Simulation summary

We ran PBE+D3(BJ) on Ba3Si (P63/mcm) and found that its volume is 53.2 Å³ per atom.
When PbSrHf2O6 (P4/mmm) is calculated with GGA-PBEsol (remark: doubtful), the electron effective mass is 0.46 electron masses.